Simulation summary

tetragonal In2GaAs3(100) surface in I-4m2, tetragonal (6.3 Å film) was studied in MACE-MPA-0+D3(BJ) (machine-learned potential), where its surface energy equals 0.71 J m-2.
The (010) surface of TiGeO4 in Cmmm (9.8 Å film) was studied in PBE, where its surface energy equals 0.96 J m-2.
Within r²SCAN, monoclinic Si5C2Ge3(010) surface in Cm, monoclinic (7.1 Å film) (remark: doubtful: it includes the strain energy of another functional's geometry) is found to have a surface energy of 0.98 J m-2.
Within PBEsol, the (010) surface of FeNiB2 in Pmc21 (7.8 Å film) is found to have a surface energy of 3.08 J m-2.
Within PET-OMAD-S (machine-learned potential), the (11-20) surface of HfMoN2 in P-6m2 (5.4 Å film) is found to have a surface energy of 1.26 J m-2.
Within PBEsol, tetragonal CaZnBiF(100) surface in P4/nmm, tetragonal (4.2 Å film) is found to have a surface energy of 0.40 J m-2.
Within PBEsol, the (10-10) surface of L11 NiCu in R-3m (5.7 Å film) is found to have a surface energy of 2.30 J m-2.
Within Tersoff (force field), the (11-20) surface of CSi3 in P3m1 (10.1 Å film) is found to have a surface energy of 0.79 J m-2.
Within SevenNet-0 (machine-learned potential), cubic niobium carbide(110) surface in F-43m, cubic (10.3 Å film) is found to have a surface energy of 1.79 J m-2. Experimentally, NbC (Fm-3m) has a mean surface energy of 2.35 J/m².
cubic ruthenium ditelluride(001) surface (12.8 Å film) was studied in PBEsol, where its surface energy equals 1.06 J m-2.
Within PET-OMat-S (machine-learned potential), orthorhombic Ni2InSb(100) surface in Pmn21, orthorhombic (5.8 Å film) is found to have a surface energy of 1.05 J m-2.
Within PBE, the (100) surface of PdNiGe in P4/nmm (3.6 Å film) is found to have a surface energy of 1.37 J m-2.